Computed values

We ran LDA on Ag3Bi (space group Pm-3m) and found that its min. optical phonon freq. at Γ (imag. as negative) is 69.21 cm^-1.
We ran PBE+D3(BJ) on ordered Sn0.75Ge0.25Se2 (space group P2/m) (under uniaxial strain of +2% in the [100] direction) and found that its atomic volume is 25 Å^3/atom.